Calculated properties

With HISS, we obtain for a gallium dangling bond back-bonded to three N atoms with an O atom added, near the interface of Al2SiO5 on GaN(0001) (0.8 Å into the GaN from interface 1, the Ga face, (0001), of GaN against Al2SiO5) (remark: one site in one model; the site was built around H, so may be tight; a lower structure may be missing; the passivant also bonds to other atoms; includes a wider rearrangement of the stack; not checked against measurements) an E_pass (vs. O2 molecules, EF at GaN midgap, exothermic if negative) of -1.75 eV and a passivation reaction energy (negative if exothermic) from H2O, releasing H2 (Fermi level at mid-gap of GaN) of 1.01 eV.